Simulation summary

The (0001) facet of Al3Th (P6_3/mmc) (top layer Al3Th, then Al3Th) was studied in r2SCAN meta-GGA, where its tensile surface stress averaged over directions equals 2.0 N/m. The (011) surface of VAu2 (Immm) (ending in half a plane of V over Au) was studied in r2SCAN meta-GGA, where its tensile surface stress averaged over directions equals 0.3 N/m. The (310) facet of CoCr4NiS8 (F-43m) (top layer half a layer of S, then Cr (out of NiCoCr2), half a layer of S, half a layer of Cr2S4, half a layer of S, NiCoCr (out of NiCoCr2), half a layer of S and Cr2S4) was studied in r2SCAN meta-GGA, where its tensile surface stress averaged over directions equals -0.2 N/m. Within r2SCAN meta-GGA, the (101) surface of ErTiGe (P4/nmm) (ending in half a plane of Ge over Ti) is found to have a tensile surface stress averaged over directions of 0.7 N/m. The (010) facet of Al6Co5Mn (Cmmm) (top layer Co2Al2, then MnCoAl2) was studied in r2SCAN meta-GGA, where its tensile surface stress averaged over directions equals 2.3 N/m. Within r2SCAN meta-GGA, the (100) facet of Ni2PSn (Pnma) (top layer Sn, then Ni) is found to have a tensile surface stress averaged over directions of -0.2 N/m. Within r2SCAN meta-GGA, the (0001) surface of Ti4C3O (R-3m) (ending in half a plane of O over Ti) is found to have a tensile surface stress averaged over directions of 0.7 N/m. The (10-10) surface of YbCd2Sb2 (P-3m1) (ending in Cd (out of CdSb) over Sb (out of CdSb) and Yb) was studied in r²SCAN+rVV10, where its tensile surface stress averaged over directions equals 1.2 N/m. Within r2SCAN meta-GGA, the (01-12) facet of mu-phase Fe6Ta7 (top layer half a layer of Ta, then Ta and Fe) is found to have a tensile surface stress averaged over directions of 3.2 N/m. Within r2SCAN meta-GGA, the (110) facet of tetragonal potassium tetrahydridoborate (top layer 2 H, then KB) is found to have a tensile surface stress averaged over directions of 0.3 N/m. Within r²SCAN+U, the (130) facet of HfMnO8Sb2 (Cmmm) (top layer half a layer of Sb, then 2 O) is found to have a tensile surface stress averaged over directions of 2.5 N/m. The (110) facet of CRu3Zr (Pm-3m) (top layer half a layer of Ru, then ZrRuC) was studied in r2SCAN meta-GGA, where its tensile surface stress averaged over directions equals 2.7 N/m. The (111) facet of BiGeLa4Te2 (P2/m) (top layer La, then La2GeBiTe2) was studied in r²SCAN+rVV10, where its tensile surface stress averaged over directions equals 0.8 N/m. The (10-10) facet of hP12-tungsten diboride (P6_3/mmc) (top layer half a layer of B, then W2B3) was studied in r2SCAN meta-GGA, where its tensile surface stress averaged over directions equals 1.6 N/m. The (210) facet of NiSiV (Pnma) (top layer Si, then V) was studied in r2SCAN meta-GGA, where its tensile surface stress averaged over directions equals 2.0 N/m. Within r2SCAN meta-GGA, the (010) facet of Au2CuF8 (P2_1/c) (top layer F, then Au) is found to have a tensile surface stress averaged over directions of -0.2 N/m. Within r²SCAN+rVV10, the (011) surface of Ba2SrSnO (Imma) (ending in half a plane of O over 2 Ba) is found to have a tensile surface stress averaged over directions of 0.0 N/m. The (101) surface of DyPd2Si2 (I4/mmm) (ending in half a plane of Dy over Pd) was studied in r2SCAN meta-GGA, where its tensile surface stress averaged over directions equals 0.7 N/m. The (110) facet of Ba2BiInO6 (Fm-3m) (top layer half a layer of O, then Ba2BiInO2) was studied in r2SCAN meta-GGA, where its tensile surface stress averaged over directions equals 0.1 N/m. Within r2SCAN meta-GGA, the (100) facet of Al2NNiTi3 (Fd-3m) (top layer half a layer of Ti, then Ti) is found to have a tensile surface stress averaged over directions of 0.2 N/m. Within r²SCAN+rVV10, the (100) surface of cubic Cs3Sb (Fm-3m) (ending in half a plane of Cs over CsSb) (remark: The ionisation energy lies outside the usual range, so it may be wrong) is found to have a tensile surface stress averaged over directions of 0.3 N/m. Within r²SCAN+rVV10, the (101) facet of SbYZr (I4/mmm) (top layer half a layer of Zr, then Y) is found to have a tensile surface stress averaged over directions of 1.3 N/m. The (010) facet of BaF7MgMn (P2_1/c) (top layer 2 F, then BaF) was studied in r²SCAN+U, where its tensile surface stress averaged over directions equals 0.5 N/m. The (10-11) facet of NiAs-type nickel monotelluride (top layer half a layer of Ni, then Te) was studied in r2SCAN meta-GGA, where its tensile surface stress averaged over directions equals 2.4 N/m.